Computed values

1. Li6Ir7Te14 (space group P-3m1): r2SCAN+D4 volume 21.7 Å³ per atom
2. Mg2Be8C5 (space group I4/mmm), (0 0 1) surface: r²SCAN ionization potential 2.20 eV
3. Na2B5C2N3 (space group C2221): r2SCANh net moment 0.00 μB per atom
4. CuSO4·H2O (space group P-1): r²SCAN net moment 0.00 μB per atom
5. YFe2Ga2B (space group P4/mmm): r²SCAN volume 14.6 Å³ per atom
6. CaYCuAs2 (space group P63mc): r²SCAN computed band gap 0.00 eV
7. TiGeO4 (space group Cmmm): r²SCAN electronic permittivity by r2SCAN 5.38
8. BaMg2N2 (space group P-3m1): r2SCAN+rVV10 shear modulus 64 GPa, Young's modulus 157 GPa